With HSE, we obtain for AlGaSc2N4 (P4mm) an average volume per atom of 10.2 Å³ per atom. Calculations on In3Ga3Al2Sb8 (R3m) with r²SCAN (remark: doubtful: the gap is so narrow that the bands may be crossed or inverted) yield a computed Eg^dir of 0.096 eV.